Calculated properties

Task: estimate the HSE result for an interstitial Ta atom (Ta_i) in cubic boron nitride (remark: a lower state may be missing; the guest may have taken a host atom's site; a further charge may be stable; this method missed its lab check).
Answer: highest stable charge 5 e

Q: What does HSE give for an interstitial Ni atom (Ni_i) in 2H-tungsten disulfide (P6_3/mmc) (remark: a lower state may be missing; a further charge may be stable; this method missed its lab check)?
A: The highest stable charge is 1 e and the lowest stable charge is 0.00 e.

Q: What does r2SCAN with HSE06 band edges give for Al on Zn's site in Zn2SnO4 (P4122) (on the 4a site with 6 O neighbours at a mean 2.13 Å) (remark: a further charge may be stable; this method missed its lab check)?
A: The highest stable charge is 1 e and the lowest stable charge is 0.00 e.

Task: estimate the HSE result for Na incorporated on the Zr sublattice (Na_Zr) in orthorhombic HZO (Cmmm).
Answer: highest stable charge 1 e and lowest stable charge -3 e

Q: What does DD-RSH-CAM give for Ge on Mg's site in MgAl2O4 spinel (Fd-3m) (remark: a further charge may be stable)?
A: The highest stable charge is 2 e and the lowest stable charge is 0.00 e.

Task: estimate the DD-RSH-CAM result for P incorporated on the O sublattice (P_O) in tetragonal tin monoxide (remark: this method missed its lab check).
Answer: highest stable charge 0.00 e and lowest stable charge -1 e

Task: estimate the r2SCAN with HSE06 band edges result for K incorporated on the C sublattice (K_C) in 4H-silicon carbide (on the 2b site with 4 Si neighbours at a mean 1.88 Å) (remark: a lower state may be missing).
Answer: highest stable charge 5 e

Q: What does DD-RSH-CAM give for O incorporated on the Ge sublattice (O_Ge) in zinc-blende GeSi (remark: a further charge may be stable)?
A: The highest stable charge is 0.00 e and the lowest stable charge is -1 e.

Task: estimate the DD-RSH-CAM result for Zr on Al's site in YAl3N4 (Cm) (an ordered alloy, on the 2a site with 4 N neighbours at a mean 1.95 Å) (remark: a further charge may be stable; this method missed its lab check).
Answer: highest stable charge 1 e and lowest stable charge 0.00 e

Q: What does HSE give for interstitial Pt in hexagonal La2O3 (P-3m1) (remark: a further charge may be stable; a lower state may be missing; this method missed its lab check)?
A: The highest stable charge is 4 e and the lowest stable charge is 0.00 e.

Q: What does r2SCAN with HSE06 band edges give for interstitial P in zinc-blende GaAs (F-43m) (remark: a lower state may be missing)?
A: The highest stable charge is 1 e and the lowest stable charge is -1 e.

Q: What does DD-RSH-CAM give for an interstitial Co atom (Co_i) in alpha-gallium oxide (remark: a lower state may be missing; a charge may not be stable; the carriers may be the host's own; a further charge may be stable; this method missed its lab check)?
A: The highest stable charge is 4 e.

Task: estimate the HSE result for I incorporated on the Se sublattice (I_Se) in 2H-tungsten diselenide (remark: a further charge may be stable; this method missed its lab check).
Answer: highest stable charge 1 e and lowest stable charge 0.00 e

Task: estimate the DD-RSH-CAM result for C incorporated on the O sublattice (C_O) in tetragonal zirconia (P4_2/nmc).
Answer: highest stable charge 6 e and lowest stable charge -2 e

Task: estimate the HSE result for P incorporated on the O sublattice (P_O) in rhombohedral yttrium oxyfluoride (remark: a further charge may be stable; not checked against measurements).
Answer: highest stable charge 5 e and lowest stable charge -1 e

Q: What does r2SCAN with HSE06 band edges give for C incorporated on the Ga sublattice (C_Ga) in monoclinic GaAl7N8 (Cm) (an ordered alloy) (remark: this method missed its lab check)?
A: The highest stable charge is 1 e and the lowest stable charge is -1 e.

Task: estimate the r2SCAN with HSE06 band edges result for Se incorporated on the O sublattice (Se_O) in B-tantalum pentoxide (on the 8f site with 2 Ta neighbours at a mean 1.92 Å) (remark: a further charge may be stable).
Answer: highest stable charge 6 e and lowest stable charge 0.00 e

Task: estimate the HSE result for Si incorporated on the Al sublattice (Si_Al) in α-aluminum fluoride (remark: this method missed its lab check).
Answer: highest stable charge 1 e and lowest stable charge -1 e

Q: What does HSE give for Mo adsorbed on free-standing single-layer 2H-MoTe2 (remark: a charge is only barely stable)?
A: The highest stable charge is 1 e and the lowest stable charge is -1 e.

Q: What does DD-RSH-CAM give for Ge incorporated on the Te sublattice (Ge_Te) in paratellurite (tellurium dioxide) (remark: a further charge may be stable)?
A: The highest stable charge is 0.00 e and the lowest stable charge is -2 e.

Task: estimate the HSE result for Cl incorporated on the Te sublattice (Cl_Te) in alpha-germanium telluride (R3m) (remark: this method missed its lab check).
Answer: highest stable charge 1 e and lowest stable charge 0.00 e

Task: estimate the r2SCAN+rVV10 with HSE06 band edges result for O incorporated on the Se sublattice (O_Se) in alpha-arsenic triselenide (on the 4e site with 2 As neighbours at a mean 2.41 Å) (remark: a lower state may be missing; a charge may not be stable; a further charge may be stable).
Answer: highest stable charge 0.00 e

Q: What does DD-RSH-CAM give for Cl incorporated on the F sublattice (Cl_F) in rutile magnesium fluoride (P4_2/mnm) (remark: a further charge may be stable; the carriers may be the host's own; a charge may not be stable)?
A: The highest stable charge is 2 e.

Q: What does DD-RSH-CAM give for Nb incorporated on the Mo sublattice (Nb_Mo) in 2H-molybdenum disulfide (P6_3/mmc) (remark: this method missed its lab check)?
A: The highest stable charge is 0.00 e and the lowest stable charge is -1 e.